{"compound": "Na₂O₂", "space_group": "Pa3̄", "method": "DFT (r2SCAN)", "calculated band-gap energy [eV]": 3.48}